Calculated properties

Crystal	Symmetry	System	Theory	V/N [Å3/atom]
tetragonal CaFe₂Si₂	I4/mmm, tetragonal	+2% uniaxial strain along [100]	PET-OMat-S (machine-learned potential)	15.5
rhombohedral YWN₃	R3c, rhombohedral	-1% uniaxial strain along [11-20]	DFT-PBEsol	12.0
monoclinic K₂CdBr₂Cl₂	C2/m, monoclinic	-0.75% biaxial strain in the (001) plane	DFT (LDA)	27.8
tetragonal ZrTiCoPd	P4mm, tetragonal	-	BEEF-vdW	15.9